According to r²SCAN + SOC, Rb2LiYAt6 [Fm-3m, #225] has a spin-orbit-induced spin splitting in the valence band of 0.00 meV, an α (VB spin splitting) of 0.00 eV Å, a conduction band spin-splitting energy of 0.00 meV and a CB spin-splitting coefficient α of 0.00 eV Å.